## fourth transition state in the aqueous cleavage of the Si-O bond of Si(OSiH3)F2-OSiH3 (a cluster model of SiO2) by acid hydrolysis with H3O⁺, 1 further explicit water, etchant at 1 mol/L, associative path; at this point: Si-O breaks
ωB97M-V/SMD//B3LYP-D4 results
Si-O Wiberg bond order (bond to the leaving group): 0.22
IAO charge on the central Si atom: 2.03 e
IAO charge q(O) of the leaving atom: -0.84 e

## third transition state in the aqueous cleavage of the Si-O bond of Si(OH)2-O in the ring Si(OH)2O(SiH2O)3 (a cluster model of SiO2) by HF with HCl, 3 further explicit waters, etchant at 1 mol/L, its parts already together, associative path; at this point: H transfer
ωB97M-V/SMD//B3LYP-D4 results
Si-O Wiberg bond order (bond to the leaving group): 0.39
IAO charge on the central Si atom: 1.94 e
IAO charge q(O) of the leaving atom: -0.86 e

## first intermediate along the aqueous acid-hydrolysis pathway, with H3O⁺, for the Si-O bond of SiF3-OSiH3 (SiO2 cluster), 1 further explicit water, etchant at 1 mol/L, associative path; at this point: adduct
ωB97M-V/SMD//B3LYP-D4 results
Si-O Wiberg bond order (bond to the leaving group): 0.68
IAO charge on the central Si atom: 2.06 e
IAO charge q(O) of the leaving atom: -0.98 e

## the first transition state in the aqueous cleavage of the Si-O bond of Si(NH2)2(OH)-OSiH3 (a cluster model of silicon oxynitride) by water (helped by NH3), 3 further explicit waters, etchant at 1 mol/L, associative path; at this point: Si-O forms and H transfer
ωB97M-V/SMD//B3LYP-D4 results
Si-O Wiberg bond order (bond to the leaving group): 0.68
IAO charge on the central Si atom: 1.79 e
IAO charge q(O) of the leaving atom: -1.02 e
Wiberg bond order (WBO) of the forming silicon–oxygen bond: 0.19

## third intermediate in the aqueous cleavage of the Si-O bond of Si(OH)2F-OH by HF with H3PO4, 3 further explicit waters, etchant at 1 mol/L, its parts already together, associative path; at this point: adduct
ωB97M-V/SMD//B3LYP-D4 results
Si-O Wiberg bond order (bond to the leaving group): 0.41
IAO charge on the central Si atom: 1.99 e
IAO charge q(O) of the leaving atom: -0.71 e

## second transition state in the aqueous cleavage of the Si-O bond of Si(OSiH3)(OH)F-OSiH3 (a cluster model of SiO2) by HF with HCl, 3 further explicit waters, etchant at 1 mol/L, its parts already together, associative path; at this point: H transfer
ωB97M-V/SMD//B3LYP-D4 results
Si-O Wiberg bond order (bond to the leaving group): 0.47
IAO charge on the central Si atom: 1.97 e
IAO charge q(O) of the leaving atom: -0.91 e

## intermediate in the aqueous cleavage of the Si-O bond of Si(OH)2-O in the ring Si(OH)2O(SiH2O) (a cluster model of strained SiO2) by F⁻ with NH4⁺, 3 further explicit waters, etchant at 1 mol/L, its parts already together, associative path; at this point: adduct
ωB97M-V/SMD//B3LYP-D4 results
Si-O Wiberg bond order (bond to the leaving group): 0.45
IAO charge on the central Si atom: 1.90 e
IAO charge q(O) of the leaving atom: -1.04 e
bond order (Wiberg) of the new Si–F linkage: 0.51

## first transition state in the aqueous cleavage of the Si-O bond of Si(OH)2-O in the ring Si(OH)2O(SiH2O)2 (a cluster model of strained SiO2) by HF with H3PO4, 3 further explicit waters, etchant at 1 mol/L, its parts already together, associative path; at this point: Si-F forms
ωB97M-V/SMD//B3LYP-D4 results
Si-O Wiberg bond order (bond to the leaving group): 0.69
IAO charge on the central Si atom: 1.91 e
IAO charge q(O) of the leaving atom: -1.01 e
Wiberg bond order (WBO) of the forming silicon–fluorine bond: 0.20

## TS3 (aq.) of Si-O bond hydrolysis in cluster Si(OH)2F-OSi(OH)3 modelling SiO2 by neutral water, 4 further explicit waters, in pure water, associative path; at this point: H transfer
ωB97M-V/SMD//B3LYP-D4 results
Si-O Wiberg bond order (bond to the leaving group): 0.45
IAO charge on the central Si atom: 1.92 e
IAO charge q(O) of the leaving atom: -0.94 e

## first transition state in the aqueous cleavage of the Si-O bond of SiF3-OAl(OH)3⁻ (a cluster model of a silicate of Al) by water, 3 further explicit waters, in pure water, associative path; at this point: Si-O forms
ωB97M-V/SMD//B3LYP-D4 results
Si-O Wiberg bond order (bond to the leaving group): 0.89
IAO charge on the central Si atom: 2.07 e
IAO charge q(O) of the leaving atom: -1.06 e
Wiberg bond order (WBO) of the forming silicon–oxygen bond: 0.13

## transition state 2 of the aqueous-phase Si(OH)2F-OSiH3 + H3PO4 reaction (Si–O scission, cluster model of SiO2), no further explicit waters, etchant at 1 mol/L, associative path; at this point: H transfer
ωB97M-V/SMD//B3LYP-D4 results
Si-O Wiberg bond order (bond to the leaving group): 0.47
IAO charge on the central Si atom: 1.93 e
IAO charge q(O) of the leaving atom: -0.95 e

## first intermediate in the aqueous cleavage of the Si-O bond of Si(OSiH3)(OH)F-OSiH3 (a cluster model of SiO2) by two HF, 3 further explicit waters, etchant at 1 mol/L, its parts already together, associative path; at this point: adduct
ωB97M-V/SMD//B3LYP-D4 results
Si-O Wiberg bond order (bond to the leaving group): 0.66
IAO charge on the central Si atom: 1.94 e
IAO charge q(O) of the leaving atom: -1.01 e

## second transition state in the aqueous cleavage of the Si-O bond of Si(OH)3-OSi(CH3)3 (a cluster model of a silylated oxide or low-k film) by acid hydrolysis with H3O⁺, 3 further explicit waters, etchant at 1 mol/L, associative path; at this point: Si-O breaks and H transfer
ωB97M-V/SMD//B3LYP-D4 results
Si-O Wiberg bond order (bond to the leaving group): 0.29
IAO charge on the central Si atom: 1.90 e
IAO charge q(O) of the leaving atom: -0.83 e

## the first transition state in the aqueous cleavage of the Si-O bond of Si(NH2)2(OH)-OSiH3 (a cluster model of silicon oxynitride) by OH⁻ with N(CH3)4⁺, 3 further explicit waters, etchant at 1 mol/L, its parts already together, associative path; at this point: Si-O forms
ωB97M-V/SMD//B3LYP-D4 results
Si-O Wiberg bond order (bond to the leaving group): 0.67
IAO charge on the central Si atom: 1.81 e
IAO charge q(O) of the leaving atom: -1.02 e
Wiberg bond order (WBO) of the forming silicon–oxygen bond: 0.14

## second transition state in the aqueous cleavage of the Si-O bond of Si(OH)2-O in the ring Si(OH)2O(SiH2O)4 (a cluster model of SiO2) by HF2⁻ with NH4⁺, 3 further explicit waters, etchant at 1 mol/L, its parts already together, associative path; at this point: H transfer
ωB97M-V/SMD//B3LYP-D4 results
Si-O Wiberg bond order (bond to the leaving group): 0.41
IAO charge on the central Si atom: 1.90 e
IAO charge q(O) of the leaving atom: -0.92 e

## the third transition state in the aqueous cleavage of the Si-O bond of SiF3-OSn(OH)3 (a cluster model of a silicate of Sn) by OH⁻, 3 further explicit waters, etchant at 1 mol/L, associative path; at this point: Si-O forms
ωB97M-V/SMD//B3LYP-D4 results
Si-O Wiberg bond order (bond to the leaving group): 0.54
IAO charge on the central Si atom: 2.01 e
IAO charge q(O) of the leaving atom: -0.85 e
Wiberg bond order (WBO) of the forming silicon–oxygen bond: 0.04

## INT2, acid hydrolysis of the Si–O bond of cluster Si(OH)3–OSi(OH)2F (models SiO2) with H3O⁺ in water, 3 further explicit waters, etchant at 1 mol/L, associative path; at this point: adduct
ωB97M-V/SMD//B3LYP-D4 results
Si-O Wiberg bond order (bond to the leaving group): 0.37
IAO charge on the central Si atom: 1.90 e
IAO charge q(O) of the leaving atom: -0.86 e

## INT2, acid hydrolysis of the Si–O bond of cluster Si(OSiH3)2F–OSiH3 (models SiO2) with H3O⁺ in water, 3 further explicit waters, etchant at 1 mol/L, associative path; at this point: adduct
ωB97M-V/SMD//B3LYP-D4 results
Si-O Wiberg bond order (bond to the leaving group): 0.71
IAO charge on the central Si atom: 1.93 e
IAO charge q(O) of the leaving atom: -1.02 e

## the first intermediate in the aqueous cleavage of the Si-O bond of Si(CH2Cl)(CH3)2-OSiH3 (a cluster model of a silylated oxide or low-k film) by water, 3 further explicit waters, in pure water, associative path; at this point: adduct
ωB97M-V/SMD//B3LYP-D4 results
Si-O Wiberg bond order (bond to the leaving group): 0.49
IAO charge on the central Si atom: 1.55 e
IAO charge q(O) of the leaving atom: -1.01 e

## second intermediate in the aqueous cleavage of the Si-O bond of Si(CH3)2(OH)-OSi(OH)3 (a cluster model of a low-k organosilicate) by H2PO4⁻, 3 further explicit waters, etchant at 1 mol/L, associative path; at this point: adduct
ωB97M-V/SMD//B3LYP-D4 results
Si-O Wiberg bond order (bond to the leaving group): 0.65
IAO charge on the central Si atom: 1.66 e
IAO charge q(O) of the leaving atom: -0.99 e

## first TS in the Si-O bond-breaking reaction of NH2O⁻(aq) with the SiO2 model cluster Si(OSiH3)3-OH, 3 further explicit waters, etchant at 1 mol/L, associative path; at this point: Si-O forms and H transfer
ωB97M-V/SMD//B3LYP-D4 results
Si-O Wiberg bond order (bond to the leaving group): 0.78
IAO charge on the central Si atom: 1.88 e
IAO charge q(O) of the leaving atom: -0.92 e
Wiberg bond order (WBO) of the forming silicon–oxygen bond: 0.18

## intermediate in the aqueous cleavage of the Si-O bond of Si(OH)3-OAs(OH)2 (a cluster model of arsenic-doped oxide) by OH⁻ with N(CH3)4⁺, 3 further explicit waters, etchant at 1 mol/L, its parts already together, associative path; at this point: adduct
ωB97M-V/SMD//B3LYP-D4 results
Si-O Wiberg bond order (bond to the leaving group): 0.51
IAO charge on the central Si atom: 1.83 e
IAO charge q(O) of the leaving atom: -0.96 e

## the first transition state in the aqueous cleavage of the Si-O bond of Si(OH)3-OSn(OH)3 (a cluster model of a silicate of Sn) by water, 3 further explicit waters, in pure water, associative path; at this point: Si-O forms
ωB97M-V/SMD//B3LYP-D4 results
Si-O Wiberg bond order (bond to the leaving group): 0.56
IAO charge on the central Si atom: 1.89 e
IAO charge q(O) of the leaving atom: -0.86 e
Wiberg bond order (WBO) of the forming silicon–oxygen bond: 0.22

## first transition state in the aqueous cleavage of the Si-O bond of Si(OH)3-OH by acid hydrolysis with H3O⁺, no further explicit waters, etchant at 1 mol/L, associative path; at this point: Si-O forms
ωB97M-V/SMD//B3LYP-D4 results
Si-O Wiberg bond order (bond to the leaving group): 0.49
IAO charge on the central Si atom: 1.99 e
IAO charge q(O) of the leaving atom: -0.66 e
Wiberg bond order (WBO) of the forming silicon–oxygen bond: 0.05